{"formula": "ordered Mg₀.₂₅Cd₀.₇₅Au", "sg": "No. 229", "xc": "DFT-r2SCAN", "net moment [μB per atom]": 0.00}
{"formula": "thallium zinc telluride Tl₂Zn₃Te₄", "sg": "No. 72", "xc": "r²SCAN+rVV10", "shear modulus [GPa]": 10, "Young's modulus [GPa]": 26}
{"formula": "PdBaP₂O₇", "sg": "No. 62", "xc": "r²SCAN+rVV10", "theoretical band gap [eV]": 1.51}
{"formula": "TaP", "sg": "I41md", "xc": "DFT-r2SCAN", "density [g/cm³]": 11.19, "energy above competing phases [meV/atom]": -189, "cohesive energy [eV/atom]": 6.70, "states at Fermi level [per eV per atom]": 0.04, "expt.": "density 10.9 g/cm³ (NbAs type)"}
{"formula": "Ra4Ba2Hf5TiO18", "sg": "P-3m1", "xc": "DFT-r2SCAN", "shear modulus [GPa]": 108, "Young's modulus [GPa]": 267}
{"formula": "ordered PtHg₀.₂Zn₀.₈", "sg": "No. 83", "case": "(120) surface plane", "xc": "DFT-r2SCAN", "surface energy [J/m²]": 1.44}
{"formula": "rhodium tin germanide Rh₃Sn₂Ge", "sg": "No. 174", "case": "spin-orbit: if heavy", "xc": "Ziman's formula (on r²SCAN's electron-phonon coupling, with PBEsol's spin-orbit correction)", "rise of the phonon-limited resistivity with temperature at 300 K in r2SCAN, with any correction for spin-orbit coupling [% per K]": 0.349}
{"formula": "Li₂Al intermetallic", "sg": "No. 71", "xc": "DFT-r2SCAN", "net moment [μB per atom]": 0.00}
{"formula": "baddeleyite-type niobium oxynitride", "xc": "DFT-r2SCAN", "density [g/cm³]": 6.35, "energy above competing phases [meV/atom]": -68, "cohesive energy [eV/atom]": 6.68}
{"formula": "CsCl2F", "sg": "Pnma", "case": "wavelength: 193", "xc": "HSE06 with independent particles, at long wavelengths", "long-wave refractive index by independent particles on HSE06's bands": 1.72, "long-wave birefringence by independent particles on HSE06's bands": 0.398}
{"formula": "Eu₂Cu₉In₈ intermetallic", "sg": "No. 166", "xc": "DFT-r2SCAN", "mean linear thermal expansion at 300 K in the full quasi-harmonic approximation by r2SCAN [10⁻⁶/K]": 23.4, "share of the positive part of the expansion at 300 K that modes with a negative Grüneisen parameter cancel, by r2SCAN [%]": 0.00, "product of Young's modulus and the square of r2SCAN's mean linear expansion at 300 K [J/(m³ K²)]": 44.4}
{"formula": "Ni3SiO5", "sg": "C2/m", "xc": "DFT-r2SCAN", "net moment [μB per atom]": 0.00}
{"formula": "Co₂WTiNaAs₃", "sg": "No. 156", "xc": "DFT-r2SCAN", "shear modulus [GPa]": 45, "Young's modulus [GPa]": 114}
{"formula": "Re₃Ni intermetallic", "sg": "No. 194", "xc": "DFT-r2SCAN", "bulk modulus [GPa]": 357}
{"formula": "Ru₂Ni₂La₂PbSrO₁₂", "sg": "No. 146", "case": "temperature: 300, mass of: Pb, mass: 87.6", "xc": "Boltzmann equation in the hybrid HSE06, with Pb's mass set to 87.6", "mean width of the phonons, as a share of their frequency, at 300 K by the Boltzmann equation in HSE06, with one element's mass changed [%]": 5.85, "share of the lattice thermal conductivity that is tunnelling between modes at 300 K by the Boltzmann equation in HSE06, with one element's mass changed [%]": 50.59, "share of the heat-carrying phonons' scattering that is by four-phonon collisions at 300 K by the Boltzmann equation in HSE06, with one element's mass changed [%]": 28.5, "free path beyond which half of the heat is carried at 300 K by the Boltzmann equation in HSE06, with one element's mass changed [nm]": 1.3}
{"formula": "lutetium rhenium boride LuRe₃B₂", "sg": "No. 191", "xc": "DFT-r2SCAN", "density [g/cm³]": 15.42, "energy above competing phases [meV/atom]": 219, "cohesive energy [eV/atom]": 6.78, "states at Fermi level [per eV per atom]": 0.61}
{"formula": "Hf3CoIr2Bi3", "sg": "Imm2", "case": "(130) surface, no spin", "xc": "DFT-r2SCAN", "surface energy [J/m²]": 1.66}
{"formula": "SrCa3Cl8", "sg": "Pm-3m", "xc": "DFT-r2SCAN", "shear modulus [GPa]": 14, "Young's modulus [GPa]": 37}
{"formula": "Ni₃Co₂Ti₄ScLi₃Ge₅", "sg": "No. 1", "xc": "DFT-HSE06", "theoretical least direct gap [eV]": 1.30}
{"formula": "lithium nickel titanium oxide Li₂Ni₅TiO₈", "sg": "No. 71", "case": "(103) surface plane", "xc": "DFT-r2SCAN", "surface energy [J/m²]": 1.63}
{"formula": "ordered Bi₂Zr₀.₇₅Ti₁.₂₅O₇", "sg": "No. 1", "case": "(010) surface plane", "xc": "DFT-r2SCAN", "surface energy [J/m²]": 0.76}
{"formula": "NiGa₄Al₅ intermetallic", "sg": "No. 123", "case": "(103) surface plane, spin-unpolarized", "xc": "DFT-r2SCAN", "surface energy [J/m²]": 0.83}
{"formula": "copper scandium selenide CuScSe₂", "sg": "No. 156", "case": "temperature: 300", "xc": "Boltzmann equation in PET-MAD, on a structure that the potential relaxed and DFT didn't", "share of the lattice thermal conductivity that is tunnelling between modes at 300 K by the Boltzmann equation in a learned potential [%]": 3.33, "share of the heat-carrying phonons' scattering that is by four-phonon collisions at 300 K by the Boltzmann equation in a learned potential [%]": 9.3, "free path beyond which half of the heat is carried at 300 K by the Boltzmann equation in a learned potential [nm]": 49.0, "lattice thermal conductivity along a at 300 K by the Boltzmann equation in a learned potential [W/(m K)]": 4.46, "lattice thermal conductivity along b at 300 K by the Boltzmann equation in a learned potential [W/(m K)]": 4.46, "lattice thermal conductivity along c at 300 K by the Boltzmann equation in a learned potential [W/(m K)]": 3.01}
{"formula": "LiGe", "sg": "P2/m", "xc": "DFT-r2SCAN", "net moment [μB per atom]": 0.00}